First-principles data

## AuTe2I in Pmma, -1.2% biaxial strain parallel to (001)
r2SCAN results
strain-induced change in total energy: 1.807 meV per atom
mean in-plane normal stress in the tension-positive convention: -0.755 GPa